Computed values

Formula & Space group & Case & Method & Remark & Result \\
\hline
HfO$_{4}$Zr & Pc & Ta-C pair (TaHf–CO), polar orthorhombic phase, Hf and Zr in alternate (001) planes, charge 0, spin 1/2, on the O site with 2 Hf and 1 Zr at a mean 2.11 Å, about C1 symmetry, nucleus: Zr with 6 O at 2.04 to 2.30 Å and 1 C at 2.26 Å, 2.26 Å from the atom with the most spin & DFT-HSE06 & hardly checked against measurements for such a metal; this charge is never the stable one; the isotropic part is numerically unsure by about 3 MHz; the isotropic part lacks core polarization & A(⁹¹Zr) principal value (smallest in magnitude) 0.81 MHz; ⁹¹Zr hyperfine interaction tensor eigenvalue of second-largest magnitude 4.67 MHz; ⁹¹Zr principal hyperfine coupling constant of largest magnitude 5.18 MHz \\
amorphous multicomponent oxide with In, Ga and Zn cations in a mole ratio of 1:1:2 & - & Zn atom (bonded to 4 O; 3.24 Å from the defect) at an O vacancy holding two H (charge 0; as two H on metals; the missing O was bonded to 2 In and 2 Zn; nearest metals Zn at 1.8 Å, In at 2.2 Å, In at 2.4 Å, Zn at 2.6 Å and Ga at 3.3 Å) & HSE06 on r2SCAN geometries & such values missed their lab check; a learned potential made the glass & ⁶⁷Zn quadrupole coupling C_Q (eQV_zz/h) -21.2 MHz \\